| formula | symmetry | case | functional | remark | result |
|---|---|---|---|---|---|
| CdPb₂S₄Sn | Pmm2, No. 25 | neutral Sn-on-Pb antisite defect (SnPb) (site 2 of 2), relative to the pure elements, supercell of 32 atoms | PET-OMat-S (machine-learned potential) | - | defect formation enthalpy ΔHf 0.29 eV |
| As₃CuGe₂ | Imm2, No. 44 | - | r2SCAN-L | doubtful: it includes the strain energy of another functional's geometry | formation enthalpy -0.04 eV/atom |
| Ti7Co6 | R-3m | - | MEAM (force field) | - | lowest q = 0 optical phonon frequency ν_opt (minus sign if imaginary) 97.15 1/cm |
| FeTi₂V(1 1 0) slab | P4/mmm, No. 123 | 8.3 Å slab | DFT-PBEsol | - | surface formation energy 2.30 J/m2 |
| ordered Mg₀.₅Cd₀.₅Te(1 1 0) slab | Pmc2₁, No. 26 | 7.9 Å slab | r2SCAN+D4 | - | ionization energy 5.82 eV |
| In₅NiRh₄ | P4/mmm, No. 123 | - | DFT-PBEsol | - | volume 16.0 A^3/atom |
| Co₃Ni₄Pt₂(1 0 0) slab | C2/m, No. 12 | 11.4 Å slab | DFT-PBEsol | - | electron work function 4.79 eV |
| Au₅PdV₂ | I4/mmm, No. 139 | - | HSEsol | - | computed bandgap energy 0.00 eV |
| AcAsOZn(1 0 1) slab | P4/nmm, No. 129 | 3.8 Å slab | BEEF-vdW | - | EA 2.74 eV |
| Ag3As2O8 | P-1 | neutral Li interstitial, 26-atom cell, from the pure elements | DFT (LDA) | doubtful: it includes the strain energy of another functional's geometry | defect formation enthalpy ΔHf -4.02 eV |
| CuLuO₆Sc₂ | P1̄, No. 2 | - | DFT-PBEsol | doubtful | directionally averaged hole effective mass (harmonic mean) 1.268 m₀ |
| In2BiSe | C2/m | - | BLYP | - | DOS within ~0.4 eV of EF 0.365 states/eV per atom |